DFT results

Calculations on Co₃AgCu₄ (space group Pmm2) with SevenNet-l3i5 (machine-learned potential) yield a formation energy of 0.2 eV per atom. Calculations on YSe (space group F-43m) with BLYP yield a formation energy of -1.5 eV per atom. With DFT (r2SCAN), we obtain for CaFeRhP₂ (space group C2) a formation energy of -0.9 eV per atom. Calculations on niningerite (magnesium monosulfide) with vdW-DF-cx (remark: doubtful: it includes the strain energy of another functional's geometry) yield a formation energy of -1.6 eV per atom. Experiment gives it a formation enthalpy of -351.6 kJ/mol (298 K). Calculations on Ca₂CuF₈ (space group C2/m) with SevenNet-0 (machine-learned potential) yield a formation energy of -2.6 eV per atom. With optB88-vdW, we obtain for HfMoVTe₆ (space group P3m1) (remark: doubtful: it includes the strain energy of another functional's geometry) a formation energy of -0.3 eV per atom. Calculations on CoPd₂AuIn₂ (space group P4̄m2) with hybrid DFT (HSE06) yield a formation energy of -0.4 eV per atom. Calculations on Sn₆SSeTe₄ (space group Cm) with MACE-MPA-0 (machine-learned potential) yield a formation energy of -0.3 eV per atom. With DFT (PBEsol), we obtain for Zr₄PtCu (space group I422) a formation energy of -0.5 eV per atom. Calculations on ordered In₀.₅Ga₀.₅P₀.₂₅Sb₀.₇₅ (space group P3m1) with PET-OMat-S (machine-learned potential) yield a formation energy of -0.1 eV per atom. With PET-OMat-S (machine-learned potential), we obtain for Ti3Rh2Cu2Al (space group Pmm2) a formation energy of -0.4 eV per atom. With DFT (r2SCAN), we obtain for RuAsTe (space group P21) a formation energy of -0.4 eV per atom. Calculations on Co₃Ni₂Cu (space group P3m1) with PET-OMat-S (machine-learned potential) yield a formation energy of 0.0 eV per atom. With OFR2, we obtain for AuAgNi₂In (space group R3m) a formation energy of 0.2 eV per atom. Calculations on Ta₂Ge (space group I4/mcm) with DFT (r2SCAN) yield a formation energy of -0.3 eV per atom. With GAM, we obtain for Ba₅AuZn₄ (space group P4/mmm) a formation energy of -0.1 eV per atom. Calculations on AlGaSe2 (space group Cm) with PET-OMAD-S+D3(BJ) (machine-learned potential) yield a formation energy of -0.6 eV per atom. Calculations on CaZnGa₃ (space group I4̄m2) with r2SCAN+SOC yield a formation energy of -0.4 eV per atom. Calculations on Rh6SnPb (space group C2/m) (C2/m order) with DFT (PBEsol) yield a formation energy of -0.1 eV per atom. Calculations on Hf₆InGaN (space group F4̄3m) with hybrid DFT (HSE06) (remark: doubtful: it includes the strain energy of another functional's geometry) yield a formation energy of -0.6 eV per atom. With SOGGA, we obtain for platinous sulfide (space group Fm3̄m) a formation energy of -0.1 eV per atom. In experiments on PtS (cooperite, P42/mmc), the formation enthalpy is -81.6 kJ/mol. Calculations on FeCo₄Ni₃ (space group Pmm2) with BLYP (remark: doubtful: it includes the strain energy of another functional's geometry) yield a formation energy of 0.1 eV per atom. Calculations on Cu2ZnGeSTe3 (space group Aem2) with PET-MAD-S 1.6 (machine-learned potential) yield a formation energy of -0.3 eV per atom. Calculations on zirconium monosulfide (space group P6̄2m) with DFT (r2SCAN) yield a formation energy of -1.6 eV per atom. Calculations on ordered MgPbS₁.₅Se₀.₅ (space group Cmm2) with MACE-MPA-0 (machine-learned potential) yield a formation energy of -0.8 eV per atom. With PET-OMat-S (machine-learned potential), we obtain for In4Ga3AlP8 (space group P-4m2) a formation energy of -0.3 eV per atom. Calculations on CaPbGe₂O₆ (space group Fm3̄m) with MACE-MPA-0 (machine-learned potential) yield a formation energy of -1.9 eV per atom. Calculations on Al2Si2O7 (space group Fd-3m) with DFT (r2SCAN) yield a formation energy of -2.9 eV per atom. In experiments on Al2Si2O7 (metakaolinite), the formation enthalpy is -792.7 kcal/mol (298 K). With OFR2, we obtain for ordered In₁.₅Ga₀.₅NAs (space group Pmm2) a formation energy of -0.1 eV per atom. Calculations on cesium hexafluoroiodate(V) (space group R3̄) with MS1 yield a formation energy of -1.9 eV per atom. With DFT (PBEsol), we obtain for V₂SiN₂S₂ (space group P6̄m2) a formation energy of -1.0 eV per atom. With hybrid DFT (HSE06), we obtain for MgYCu₂ (space group P6₃/mmc) (remark: doubtful: it includes the strain energy of another functional's geometry) a formation energy of -0.2 eV per atom.